{"compound": "cubic dysprosia", "system": "Dy-site Cu, 8a site, 6-fold coordinated by O, average neighbour distance 2.28 Å, with elemental reservoirs", "method": "HSE06 hybrid DFT", "remark": "the guest's 4f shell is frozen; not checked against measurements", "charge-state -2 formation energy (E_F at the VB maximum) [eV]": 14.77}